Calculated properties

1. Rh$_{7}$Au [Fm$\bar{3}$m]: PET-MAD-S 1.6 (machine-learned potential) G$_{Hill}$ 118.3 GPa, Young's modulus (Voigt–Reuss–Hill average) 303.1 GPa, elastic tensor component C$_{11}$ 343.9 GPa, elastic tensor component C$_{12}$ 173.4 GPa, elastic tensor component C$_{44}$ 147.4 GPa, Poisson's ratio (Voigt–Reuss–Hill average) 0.281
2. AlCdPd$_{2}$Sr [I$\bar{4}$m2]: PET-OMat-S (machine-learned potential) G$_{Hill}$ 15.38 GPa, Young's modulus (Voigt–Reuss–Hill average) 42.84 GPa, elastic tensor component C$_{11}$ 78.38 GPa, elastic tensor component C$_{12}$ 53.74 GPa, elastic tensor component C$_{13}$ 62.33 GPa, elastic tensor component C$_{33}$ 94.19 GPa
3. InNa$_{3}$Cl$_{6}$ [R$\bar{3}$]: PBEsol G$_{Hill}$ 9.83 GPa, Young's modulus (Voigt–Reuss–Hill average) 25.85 GPa, elastic tensor component C$_{11}$ 33.95 GPa, elastic tensor component C$_{12}$ 16.41 GPa, elastic tensor component C$_{13}$ 17.94 GPa
4. ordered In$_{0.8}$Ga$_{0.2}$P$_{0.2}$As$_{0.8}$ [Imm2]: SevenNet-0 (machine-learned potential) G$_{Hill}$ 20.51 GPa, Young's modulus (Voigt–Reuss–Hill average) 53.72 GPa, Poisson's ratio (Voigt–Reuss–Hill average) 0.310, theoretical Vickers hardness (H$_{v}$, empirical model) 3.096 GPa, polycrystalline P-wave velocity 3.793 km/s, transverse sound velocity v$_{t}$ of the polycrystalline aggregate 1.991 km/s